{"compound": "baddeleyite-type hafnium oxide", "system": "C at an interstitial site (C(i)), M_tot = 0 μ_B at q = 0, M_tot = 1 μ_B at q = -1, metastable state at q = 0", "method": "r²SCAN", "remark": "one charge is never the lowest (negative U); such values missed their lab check", "reorganisation energy λ for q = 0, starting at the q = -1 equilibrium geometry [eV]": 1.42, "dimensionless Huang–Rhys coupling constant S for the defect relaxing in charge state 0 from its charge -1 geometry": 43, "effective phonon frequency ħΩ for charge state 0 in the 0/-1 configuration coordinate diagram [meV]": 29, "reorganisation energy λ for q = -1, starting at the q = 0 equilibrium geometry [eV]": 1.40, "dimensionless Huang–Rhys coupling constant S for the defect relaxing in charge state -1 from its charge 0 geometry": 38, "effective phonon frequency ħΩ for charge state -1 in the 0/-1 configuration coordinate diagram [meV]": 33}
{"compound": "beta-Si3N4", "space_group": "P63/m", "system": "Mn on Si's site, net spin 2 μB at charge +1 and 3 μB at charge 0", "method": "DD-r²SCAN", "remark": "such values missed their lab check", "reorganisation energy λ for q = +1, starting at the q = 0 equilibrium geometry [eV]": 0.72, "dimensionless Huang–Rhys coupling constant S for the defect relaxing in charge state +1 from its charge 0 geometry": 9.8, "effective phonon frequency ħΩ for charge state +1 in the +1/0 configuration coordinate diagram [meV]": 63, "reorganisation energy λ for q = 0, starting at the q = +1 equilibrium geometry [eV]": 0.87, "dimensionless Huang–Rhys coupling constant S for the defect relaxing in charge state 0 from its charge +1 geometry": 12, "effective phonon frequency ħΩ for charge state 0 in the +1/0 configuration coordinate diagram [meV]": 66}